Y$_3$InO$_6$ (R$\bar{3}$, rhombohedral); r²SCAN0; net magnetization 0.00 μB/atom
La$_3$HgO$_2$(100) surface (C2/m, monoclinic); r²SCAN; surface energy per unit area 0.59 J/m^2